- (101) facet of anatase TiO$_{2}$, fluorinated with 10.3 F per nm², ligand transfer F* + Si(CH3)4 → CH3* + SiF(CH3)3, which hands CH3 to a top Ti atom (originally bonded to 4 O and 2 F), 1.16 nm² supercell: r²SCAN+rVV10 r(C-Ti) at the TS, bond formed 2.16 angstrom, r(Si-F) at the TS, bond formed 2.23 angstrom, silicon-carbon distance in the transition-state geometry, for the bond that breaks 2.41 angstrom, fluorine-titanium distance in the transition-state geometry, for the bond that breaks 1.91 angstrom, minimum possible magnitude of the TS imaginary frequency 135 1/cm